DFT results

crystal	space group	theory	calculated density [g/cc]	signed distance to the hull of all other phases (positive above) [meV atom⁻¹]	density of states at the Fermi level [per eV per atom]
La2SmSi2	P4/mbm	r2SCAN+rVV10	5.91	-3	0.58